[harmonic transition-state theory on r2SCAN+rVV10//rev-vdW-DF2] the reaction Mo(N(CH3)2)4* → Mo(N(CH3)2)3* + N(CH3)2* on Mo(110) precovered with 9.1 NH per nm², 1.75 nm² cell (remark: the same calculation in rev-vdW-DF2 missed its lab check on clean surfaces' barriers; the layer rearranges into a higher form than its reference, and a lower one may exist; the barrier may be too high, as the path starts above the reactants' lowest state; may be too fast, as any rise to the separated fragments isn't counted): log₁₀ of the forward rate constant k_f (s⁻¹) at 200 °C = 5.7, log₁₀ of the forward rate constant k_f (s⁻¹) at 300 °C = 6.9, log₁₀ of the forward rate constant k_f (s⁻¹) at 400 °C = 7.7
[harmonic transition-state theory on optB88-vdW//rev-vdW-DF2] dissociation of adsorbed CH2C(O)NC into adsorbed CHC(O)NC and H on Ru(10-15) (remark: the same calculation in rev-vdW-DF2 missed its lab check on barriers): log₁₀ of the forward rate constant k_f (s⁻¹) at 200 °C = 4.6, log₁₀ of the forward rate constant k_f (s⁻¹) at 300 °C = 6.0, log₁₀ of the forward rate constant k_f (s⁻¹) at 400 °C = 7.0, log10 k_b (s⁻¹ per site, unit coverages) at 300 °C = 7.4